Simulation summary

When double perovskite Ba2ScNbO6 is calculated with HSE06, the formation energy is -3.24 eV/atom.
We ran r2SCAN+rVV10 on Mg4ZnS5 (space group P2/m) and found that its shear modulus is 45 GPa and its Young's modulus is 112 GPa.
We ran r2SCAN+U on the (100) surface of K7Mo3O13 (space group P-1) (on: anion) and found that its adsorption energy of CH3 on an anion is -1.39 eV.
We ran r2SCAN+rVV10 on SrYSb (space group P4/nmm) (remark: the magnetic order is undecided) and found that its magnetic moment is 0.39 μB/atom.
We ran r2SCAN+rVV10 on WTeSe(10-15) (space group P-6m2) (remark: may be polar) and found that its surface energy is 0.82 J/m2.
We ran r²SCAN on La8PdTa6WO32(01-1) (space group P1) and found that its surface energy is 1.26 J/m2.
We ran r²SCAN on Ba2YO3F (space group P-42_1m) (NSP calculation) and found that its density is 5.47 g/cm³ and its cohesive energy is 5.99 eV/atom.
We ran r²SCAN on the (110) surface of NiCu2Be2 (space group P4/mbm) (no spin) and found that its work function is 4.68 eV.
We ran r²SCAN on Na4PtO5(001) (space group I4/m) and found that its work function is 4.56 eV.
We ran r²SCAN on CaNiSi(210) (space group P2_13) (slab: large) and found that its adsorption energy of H by r2SCAN is -0.77 eV, its adsorption energy of N by r2SCAN is -1.31 eV and its adsorption energy of H less that of N by r2SCAN is 0.54 eV.
When SnIr2Te2S (space group Pm) is calculated with r2SCAN+rVV10, the density is 10.27 g/cm³, the energy above competing phases is 14 meV/atom and the cohesive energy is 4.84 eV/atom.
When F vacancy in YSF (space group P213) is calculated with the study of a defect in DD-RSH-CAM (with r2SCAN+rVV10's lattice and size correction), the anion vacancy's donor level below the conduction-band bottom, by DD-RSH-CAM is 2.17 eV, the defect's acceptor level by DD-RSH-CAM, above the valence-band top is 4.67 eV and the defect's deepest level by DD-RSH-CAM, from the nearer band edge is 2.17 eV.
We ran r2SCAN+U on Sr7LuMn8Se8O48 (space group P1) (remark: the magnetic order is undecided) and found that its magnetic moment is 0.01 μB/atom.
We ran r²SCAN on V3B4 (space group Immm) and found that its bulk modulus is 293 GPa.
When Pd33Se4 (space group Amm2) is calculated with r2SCAN+rVV10, the computed band gap is 0.00 eV.
When KBiTe2 (space group Fd-3m) is calculated with r2SCAN+rVV10, the bulk modulus is 32 GPa.